Formula; Space group; Functional; Remark; Result
ZrNb2CN2; I4/mmm, #139; MACE-MPA-0 (machine-learned potential); -; stiffness matrix element C44 7.73 GPa
FeCo2Ni; P4/mmm, #123; SevenNet-l3i5 (machine-learned potential); -; stiffness matrix element C44 160.3 GPa
Al2Ga3As3Sb2; R3m, #160; MACE-MPA-0 (machine-learned potential); -; "stiffness matrix element C44 24.00 GPa; highest Γ-point phonon frequency of the simulation cell 335.0 cm^-1; mixing enthalpy with respect to R3m Ga5As3Sb2 and R3m Al5As3Sb2 -2.867 meV/atom"
In5P4As; R3m; PET-OMat-S (machine-learned potential); -; stiffness matrix element C44 26.17 GPa
CdHfO3; R32, #155; PBE; -; "stiffness matrix element C44 37.90 GPa; Poisson's ratio (Voigt–Reuss–Hill average) 0.365; longitudinal wave speed cL in a polycrystal 4.822 km/s; transverse elastic wave velocity in the polycrystal 2.224 km/s; ΘD (elastic) 313.1 K"
Ni3Zn2Ga; P4/mmm, #123; MACE-MPA-0 (machine-learned potential); -; "stiffness matrix element C44 100.0 GPa; Poisson's ratio (Voigt–Reuss–Hill average) 0.365; longitudinal wave speed cL in a polycrystal 4.877 km/s; transverse elastic wave velocity in the polycrystal 2.248 km/s; ΘD (elastic) 327.3 K"
Ir6Pt; R-3m; PET-MAD-S 1.6 (machine-learned potential); -; stiffness matrix element C44 143.9 GPa
Mg2SnSiN4; I-4; PET-OMAD-S (machine-learned potential); -; "stiffness matrix element C44 113.1 GPa; Poisson's ratio (Voigt–Reuss–Hill average) 0.293; longitudinal wave speed cL in a polycrystal 7.529 km/s; transverse elastic wave velocity in the polycrystal 4.070 km/s; ΘD (elastic) 586.7 K"
TaP; I41md, #109; PBEsol; doubtful; "stiffness matrix element C44 112.1 GPa; Poisson's ratio (Voigt–Reuss–Hill average) 0.258; longitudinal wave speed cL in a polycrystal 5.846 km/s; transverse elastic wave velocity in the polycrystal 3.340 km/s; ΘD (elastic) 443.6 K"
Sn3Ge3P8; P-6, #174; MACE-MPA-0 (machine-learned potential); -; "stiffness matrix element C44 6.33 GPa; highest Γ-point phonon frequency of the simulation cell 418.3 cm^-1"
HgZnSeTe; P3m1, #156; PET-OMAD-S (machine-learned potential); -; "stiffness matrix element C44 14.98 GPa; Poisson's ratio (Voigt–Reuss–Hill average) 0.338; longitudinal wave speed cL in a polycrystal 3.236 km/s; transverse elastic wave velocity in the polycrystal 1.600 km/s; ΘD (elastic) 175.5 K"
PtCuAl4; R-3m, #166; PET-OMAD-S (machine-learned potential); -; "stiffness matrix element C44 39.74 GPa; Poisson's ratio (Voigt–Reuss–Hill average) 0.321; longitudinal wave speed cL in a polycrystal 5.167 km/s; transverse elastic wave velocity in the polycrystal 2.655 km/s; ΘD (elastic) 348.4 K"
BiSbSTe2; R3m, #160; MACE-MPA-0+D3(BJ) (machine-learned potential); -; "stiffness matrix element C44 24.93 GPa; Poisson's ratio (Voigt–Reuss–Hill average) 0.309"
PtAuIn4; R-3m, #166; MACE-MPA-0 (machine-learned potential); -; stiffness matrix element C44 20.70 GPa
Ti3Hf2C2N3; R3m, #160; PET-MAD-S 1.6 (machine-learned potential); -; stiffness matrix element C44 190.9 GPa
Li2ZnSi3; P3m1, #156; MACE-MPA-0 (machine-learned potential); -; stiffness matrix element C44 34.93 GPa
NaLiHfWO6; R3, #146; PET-OMat-S (machine-learned potential); -; "stiffness matrix element C44 86.48 GPa; highest Γ-point phonon frequency of the simulation cell 887.5 cm^-1; mixing enthalpy with respect to R3 Li2HfWO6 and R3 Na2HfWO6 22.34 meV/atom; Poisson's ratio (Voigt–Reuss–Hill average) 0.213; longitudinal wave speed cL in a polycrystal 5.591 km/s; transverse elastic wave velocity in the polycrystal 3.378 km/s"
ZnIn2Se4; I-4; LDA; -; "stiffness matrix element C44 27.82 GPa; Poisson's ratio (Voigt–Reuss–Hill average) 0.274; longitudinal wave speed cL in a polycrystal 3.448 km/s; transverse elastic wave velocity in the polycrystal 1.924 km/s; ΘD (elastic) 216.1 K"
Mn2CoNi; P4/mmm, #123; PET-OMat-S (machine-learned potential); -; "stiffness matrix element C44 101.5 GPa; Poisson's ratio (Voigt–Reuss–Hill average) 0.309; longitudinal wave speed cL in a polycrystal 5.828 km/s; transverse elastic wave velocity in the polycrystal 3.066 km/s; ΘD (elastic) 445.2 K"
SrHfSbBi; R3m, #160; PET-MAD-S 1.6 (machine-learned potential); -; "stiffness matrix element C44 43.80 GPa; Poisson's ratio (Voigt–Reuss–Hill average) 0.243; longitudinal wave speed cL in a polycrystal 3.432 km/s; transverse elastic wave velocity in the polycrystal 2.000 km/s; ΘD (elastic) 210.2 K"
Al4AsP3; P63mc, #186; PET-OMat-S (machine-learned potential); -; "stiffness matrix element C44 38.07 GPa; highest Γ-point phonon frequency of the simulation cell 422.2 cm^-1; mixing enthalpy with respect to P63mc AlAs and P63mc AlP 2.463 meV/atom"
Ga7P4Sb3; R3, #146; PET-OMAD-S (machine-learned potential); -; "stiffness matrix element C44 32.89 GPa; highest Γ-point phonon frequency of the simulation cell 352.2 cm^-1; Poisson's ratio (Voigt–Reuss–Hill average) 0.257; hardness (Vickers, empirical estimate) 5.616 GPa; longitudinal wave speed cL in a polycrystal 4.777 km/s; transverse elastic wave velocity in the polycrystal 2.731 km/s"
CuAu-ordered InGaSb2; -; PBEsol; doubtful; "stiffness matrix element C44 30.08 GPa; Poisson's ratio (Voigt–Reuss–Hill average) 0.320; longitudinal wave speed cL in a polycrystal 3.582 km/s; transverse elastic wave velocity in the polycrystal 1.842 km/s; ΘD (elastic) 194.4 K"
PbSi4C5; R3m; PET-OMat-S (machine-learned potential); -; stiffness matrix element C44 108.8 GPa